Calculated properties

formula & symmetry & functional & shortest Ca–neighbor distance in the first coordination shell [angstrom] & distance from calcium to the furthest atom in its first coordination sphere [angstrom] \\
\hline
Ca2Pt2GaSn3 & Cm & DFT-r2SCAN & 2.966 & 3.847 \\
Ca5MgTe5S & Cm & DFT-HSE06 & 2.941 & 3.320 \\
Ca2GeS4 & P21/m & DFT-HSE06 & 2.827 & 2.985 \\